PW91 gives the (100) surface plane of CaBe2Ge2 (space group P4/nmm) (4.0 Å thick) an electron work function of 3.8 eV. DFT-LDA predicts that the (10-10) surface plane of TiSe (space group P6_3/mmc) (11.6 Å thick) has an electron work function of 4.1 eV.